Within r2SCAN+rVV10, NiAs-type NiTe (space group P63/mmc) is found to have a magnetic moment of 0.0 Bohr magnetons per atom. ZnCu2SiTeSe3 (space group #8) was studied in r2SCAN+rVV10, where its maximum directional lattice thermal conductivity at 300 K from the Boltzmann transport equation with r2SCAN equals 6.15 W m-1 K-1.